DFT results

When S$_{3}$Sc$_{5}$SeSi in Cm (-3.6% biaxial strain parallel to (010)) is calculated with HSE06, the N(E) within ~0.2 eV of E$_{F}$ is 0.317 states/eV per atom, the strain energy is 41.21 meV/atom and the half-trace of the in-plane stress tensor (compression negative) is -10.93 GPa.

When Br$_{2}$LiO$_{4}$Sb$_{3}$ in Amm2 (at the lattice parameters of LiSb$_{3}$O$_{4}$Cl$_{2}$) is calculated with r2SCAN, the calculated bandgap is 1.95 eV.